[PW91] trigonal Ag9BiInSb (space group P3m1): DOS near E_F (about ±0.4 eV) = 0.309 states/eV per atom
[PBE] trigonal HfN3TaZr (space group P3m1): DOS near E_F (about ±0.4 eV) = 0.366 states/eV per atom